## Cs2AgMnCl6 (P42/mnm)
PBE results
formation energy: -1.38 eV per atom

## ε-Hf$_{3}$N$_{2}$
r2SCAN+rVV10 results
volume: 13.8 Å³ per atom

## BiCdO$_{2}$Br (P2$_{1}$/m, monoclinic)
r2SCAN results
net magnetic moment: 0.00 μB per atom

## CaMn(SeO$_{3}$)$_{2}$ (Pc, monoclinic)
r2SCAN+U results
density: 4.24 g/cm³

## Li$_{2}$Ba$_{3}$Cd$_{2}$S$_{6}$ (R-3m, rhombohedral)
r2SCAN+rVV10 results
density: 4.14 g/cm³
energy above competing phases: 84 meV/atom
cohesive energy: 4.05 eV/atom

## FeCrO$_{4}$ (P2/c, monoclinic)
r2SCAN+U results
formation energy: -1.56 eV per atom

## TiNb2S6 (Cm)
optB86b-vdW results
formation energy: -1.15 eV per atom

## C14 YOs$_{2}$ (P6$_{3}$/mmc, hexagonal)
PBE results
volume: 18.1 Å³ per atom